DFT results

## Cu2SnCl6 [R-3]
vdW-DF-cx results
mean electron effective mass: 0.32 electron masses

## Ca5Se4Te [I4/m], neutral H_i, 30-atom cell
SCAN+rVV10 results
net spin moment of the cell: 1 μB
largest spin moment on one atom: 0.226 μB

## SnPtO4 [P2/m], neutral V_Sn, 24-atom cell
DFT-r2SCAN results
remark: doubtful
net spin moment of the cell: 4.002 μB

## InGaP2(11-20) [P3m1], 4.0 Å film
vdW-DF-cx results
electron affinity: 3.62 eV

## La3CrAlS7 [P63], As substituting for S (site 1 of 3), 1 in 14
r2SCAN+rVV10 results
substitution energy: 2.52 eV

## Nb3S [C2], Ta substituting for Nb (4-fold site), 1 in 24
SOGGA results
density of states within about 0.4 eV of the Fermi level: 0.635 states/eV per atom

## Cd2HgSe3 [I-4m2], Cl_Se (next to 4 Cd), 1 in 15
DFT-r2SCAN results
lattice constant a: 4.378 Å
lattice constant c: 18.50 Å
mean distance from the doped site to its 4 nearest neighbours: 2.824 Å
change in volume per atom: 1.329 %

## Hf6MoAl(100) [I4/mmm], 11.3 Å film
DFT-PBEsol results
density of states within about 0.2 eV of the Fermi level: 0.913 states/eV per atom

## ZrNbRuC [P-6m2], Ta_Nb, 1 in 8
DFT-HSE06 results
density of states within about 0.4 eV of the Fermi level: 0.490 states/eV per atom

## Ca4Ag2ZnGa(11-20) [R-3m], 12.8 Å film
HSEsol results
work function: 3.13 eV

## Rh3In [Pmmn]
DFT-PBEsol results
density of states within about 0.2 eV of the Fermi level: 1.075 states/eV per atom

## AgZnPS3O [P1]
sX-LDA results
calculated band gap: 3.27 eV

## Cu3AsSe4 [P-43m], Br_Se, 1 in 16
DFT-r2SCAN results
lattice constant a: 5.578 Å
mean distance from the doped site to its 4 nearest neighbours: 2.658 Å
change in volume per atom: 1.073 %

## InAl3PAs3(11-20) [P3m1], 8.1 Å film
DFT-r2SCAN results
electron affinity: 3.66 eV

## Ta2SnO6(010) [C2/m], 5.8 Å film
mBEEF results
ionization potential: 6.28 eV

## IrPtCo6Ni2 [Pm]
DFT-r2SCAN results
bulk modulus: 229 GPa

## palladium ditelluride [P-3m1], Fe_Pd, 1 in 9
DFT-r2SCAN results
density of states within about 0.4 eV of the Fermi level: 0.443 states/eV per atom

## La2Ni3MnGe4 [P-4m2], In_Ge (site 1 of 3), 1 in 16
DFT-r2SCAN results
lattice constant a: 4.208 Å
lattice constant c: 10.10 Å
mean distance from the doped site to its 4 nearest neighbours: 2.543 Å
change in volume per atom: 1.114 %

## lithium cadmium borate(001) [P-1], 11.0 Å film
DFT-HSE06 results
electron affinity: 2.59 eV

## TaRh7 [Fm-3m]
DFT-PBEsol results
density of states within about 0.4 eV of the Fermi level: 1.024 states/eV per atom

## TaAl(110) [I41/amd], 11.1 Å film
optB88-vdW results
work function: 4.24 eV

## SrPtZn(10-10) [P-62m], 12.5 Å film
DFT-HSE06 results
density of states within about 0.2 eV of the Fermi level: 0.271 states/eV per atom

## BaCa2Au2 [Cmc21], La_Ba, 1 in 6
DFT-PBEsol results
density of states within about 0.4 eV of the Fermi level: 0.741 states/eV per atom

## NbWO4 [I41md], (110) surface, 4.9 Å film
DFT-r2SCAN results
work function: 4.89 eV

## Nb3Te4 [P63/m], S_Te (6-fold site), 1 in 16
DFT-PBEsol results
substitution energy: -1.15 eV

## CrB-type YGe(100), 10.6 Å film
optPBE-vdW results
remark: doubtful: it includes the strain energy of another functional's geometry
surface energy: 1.59 J/m²

## ScFe6Ge6(10-11) [P6/mmm], 3.8 Å film
LDA+SOC results
remark: not the ground state; doubtful: it includes the strain energy of another functional's geometry
surface energy: 1.77 J/m²

## ilmenite cobalt titanate(0001), 18.4 Å film
DFT-r2SCAN results
net magnetic moment: 0.60 μB per atom

## WV2O6 [P42/mnm], Pd substituting for V, 1 in 8
DFT-PBEsol results
density of states within about 0.4 eV of the Fermi level: 0.500 states/eV per atom
spin polarisation near the Fermi level: 53.22 %
net spin moment of the cell: 10.78 μB
largest spin moment on one atom: 1.293 μB

## SrGeP2O8 [C2/c], Si_P, 1 in 8
PBEsol+D3(BJ) results
net spin moment of the cell: 0.994 μB
largest spin moment on one atom: 0.599 μB

## Mg2PtAl [P63/mmc], (0001) surface, 12.9 Å film
PET-OMAD-S (machine-learned potential) results
surface energy: 0.88 J/m²

## Mg3Y4Ga [P4/mmm]
DFT-r2SCAN results
lattice constant a: 3.736 Å
lattice constant c: 15.07 Å